First-principles data

Crystal; Case; Functional; Density of states within about 0.2 eV of the Fermi energy [states/eV per atom]; Interlayer binding energy E_b of the two sheets [J/m²]
B2CTe; sheet, two layers, parallel, B over B; rev-vdW-DF2; 0.214; 0.746